Q: What does N12 give for K2MnCl4Br2 (I4/mmm) (+2.4% uniaxial strain along [001])?
A: The theoretical band gap is 1.00 eV.

Q: What does r2SCAN+D3(BJ)-ATM give for V2MoGe2 (P4/mbm)?
A: The density of states within about 0.2 eV of the Fermi level is 0.799 states/eV per atom.

Q: What does LDA give for tetragonal TiRh (ε_[001] = +3%, uniaxial)?
A: The mean Fermi velocity is 3.718 10⁵ m/s, the energy relative to the unstrained cell is 6.197 meV/atom and the uniaxial stress, positive in tension is 4.679 GPa.

Task: estimate the PBEsol+DMFT result for MnFeGe (Pmmn) (+2.4% biaxial strain in the (001) plane, other dimensions held).
Answer: theoretical band gap 0.00 eV